r²SCAN, averaged at 300 K gives Ba5Au2O8 (space group I4/mmm) a mean hole mass of 2.06 mₑ.
r²SCAN+rVV10, averaged at 300 K gives Ag2TeBr6 (space group C2/m) a mean hole mass of 2.18 mₑ.
r²SCAN, averaged at 300 K predicts that CaSnS2 (space group I41/amd) has a mean hole mass of 0.15 mₑ.
r²SCAN, averaged at 300 K predicts that In3PTe2 (space group R3m) has a mean hole mass of 0.41 mₑ.
r²SCAN+rVV10, averaged at 300 K predicts that AgHg2AsBr2 (space group I-42d) has a mean hole mass of 1.24 mₑ.
r²SCAN+rVV10, averaged at 300 K gives half-Heusler TaIrSn a mean hole mass of 0.758 mₑ.
r²SCAN+rVV10, averaged at 300 K predicts that CsNaSn2O3 (space group R32) has a mean hole mass of 0.41 mₑ.
r²SCAN, averaged at 300 K predicts that Ca2SbI (space group I41/amd) has a mean hole mass of 0.98 mₑ.